{"compound": "tetragonal Hf5Zr2C7", "space_group": "I4/mmm", "system": "-2% biaxial strain in the (001) plane", "method": "PET-OMAD-S (machine-learned potential)", "atomic volume [Å³/atom]": 12.0}
{"compound": "trigonal ordered CdS0.25Se0.5Te0.25", "space_group": "P3m1", "method": "PBE+D3(BJ)", "atomic volume [Å³/atom]": 29.2}